{"compound": "C34H28CaN2O8P2", "space_group": "C2", "method": "r2SCAN+rVV10", "valence-band density-of-states effective mass [m_e]": 9.9, "300 K effective density of valence-band states NV [cm^-3]": 7.8e+20, "energy separation between the two highest valence bands [eV]": 0.11}
{"compound": "YMg5", "space_group": "P-62m", "method": "DFT (r2SCAN)", "lightness (L*)": 87, "color coordinate a*": -2, "b*": -2, "colour coordinate C* (CIELAB)": 3}
{"compound": "La3CrAl3Ge2", "space_group": "P-62m", "method": "DFT (r2SCAN)", "electron occupation of the 5d subshell per lanthanum atom": 2.2, "mean energy of the filled lanthanum 5d states measured from the Fermi level [eV]": -2.31, "electron occupation of the 4f subshell per lanthanum atom": 0.2, "mean energy of the filled lanthanum 4f states measured from the Fermi level [eV]": -1.64, "electron occupation of the 3d subshell per chromium atom": 5.0, "mean energy of the filled chromium 3d states measured from the Fermi level [eV]": -2.11}
{"compound": "K2TbTmTe4", "space_group": "P2/m", "method": "r2SCAN+rVV10", "energy separation between the two highest valence bands [eV]": 0.00}
{"compound": "TiPdZn2", "space_group": "F-43m", "method": "DFT (r2SCAN)", "unscreened free-electron (Drude) plasma energy [eV]": 3.18, "first (lowest) plasmon energy [eV]": 13.91, "onset of interband transitions [eV]": 0.55, "Q_LSP (−ε′/ε″) at 633 nm": 0.08, "opaque-surface solar absorptance α_sol [%]": 46, "luminous transmittance T_lum for a 10 nm thin film [%]": 33}
{"compound": "SrCuGa", "space_group": "P-62m", "method": "DFT (r2SCAN)", "Vzz at the Sr nucleus [×10²¹ V/m²]": 4.37, "(Vxx − Vyy)/Vzz at the Sr site": 0.15, "Sr NQCC (absolute value) [MHz]": 32.2, "highest pure quadrupole resonance frequency of strontium [MHz]": 5.36, "Vzz at the Ga nucleus [×10²¹ V/m²]": -2.48, "(Vxx − Vyy)/Vzz at the Ga site": 0.24}
{"compound": "Cu2V3W(PO4)6", "space_group": "P1", "method": "r2SCAN+U", "average Bader volume of Cu [Å^3]": 12.7, "average Bader volume of V [Å^3]": 7.7, "average Bader volume of W [Å^3]": 9.4, "average Bader volume of P [Å^3]": 2.8, "average Bader volume of O [Å^3]": 15.3}
{"compound": "Fe2Al9Si4O24", "space_group": "C2/m", "method": "r2SCAN+U", "elastic stiffness constant C11 [GPa]": 312, "elastic stiffness constant C12 [GPa]": 148, "elastic stiffness constant C13 [GPa]": 135, "elastic stiffness constant C22 [GPa]": 369, "elastic stiffness constant C23 [GPa]": 78.7, "elastic stiffness constant C33 [GPa]": 373}